cubic diamond (carbon), complex of substitutional S and substitutional O (SC–OC), charge +1, spin 1/2, about Cs symmetry, nucleus: C with 4 C at 1.48 to 1.55 Å, 1.48 Å from the atom with the most spin, mean of 2 alike by r2SCAN on HSE06 geometries (remark: in a test radical the isotropic part was over 25% off the all-electron value) => isotropic ¹³C hyperfine coupling a -28.9 MHz, axial ¹³C hyperfine coupling b (A∥ = a + 2b) 1.28 MHz
4H-carborundum (P63mc, hexagonal), complex of O replacing C and Ga replacing Si (OC–GaSi), 4H polytype, charge 0, spin 1/2, on the hexagonal site of Si and the quasi-cubic site of C, about C1 symmetry, nucleus: C with 4 Si at 1.88 to 1.89 Å, 4.6 Å from the atom with the most spin by r2SCAN on HSE06 geometries (remark: in a test radical the isotropic part was over 25% off the all-electron value) => isotropic ¹³C hyperfine coupling a 30.2 MHz, axial ¹³C hyperfine coupling b (A∥ = a + 2b) 1.12 MHz